{"compound": "interstitial Mo in amorphous Na2Si2O5", "system": "for q = +1, averaged over cells with only the lowest-energy site of each counted", "method": "DFT-r2SCAN", "remark": "this method missed its lab check; a learned potential made the glass", "separation of the molybdenum atom from its closest neighbor [Å]": 2.04}
{"compound": "added molybdenum atom in amorphous SiOₓ at x = 1.75", "system": "for q = +3, averaged over cells with only the lowest-energy site of each counted", "method": "DFT-r2SCAN", "remark": "this method missed its lab check; the glass is a bond-switching model", "separation of the molybdenum atom from its closest neighbor [Å]": 2.07}
{"compound": "interstitial Mo in amorphous Y2Si2O7", "system": "for q = +5, averaged over cells with only the lowest-energy site of each counted", "method": "DFT-r2SCAN", "remark": "this method missed its lab check; a learned potential made the glass", "separation of the molybdenum atom from its closest neighbor [Å]": 1.81}
{"compound": "an extra Mo atom in amorphous SrTiO3", "system": "charge +3, mean over cells' lowest sites", "method": "DFT-r2SCAN", "remark": "this method missed its lab check; a learned potential made the glass", "separation of the molybdenum atom from its closest neighbor [Å]": 2.02}
{"compound": "hexagonal SiC", "space_group": "P63mc", "system": "molybdenum replacing silicon at the carbon-core 90° Shockley partial basal dislocation, 4H polytype, Burgers vector 1/3⟨1-100⟩, line along ⟨11-20⟩, glide plane (0001), core structure: glide set, with the single-period reconstruction, one defect per 12.3 Å of line", "method": "DFT-r2SCAN", "nearest-neighbour distance of Mo in the bulk, charge state 0 [Å]": 2.03, "Löwdin charge of Mo in the bulk, charge state 0 [e]": 0.96, "m_Hirshfeld(Mo) in the bulk, q = 0 [μB]": 1.46, "relaxation volume in the bulk, charge state 0 [Å3]": 7.7}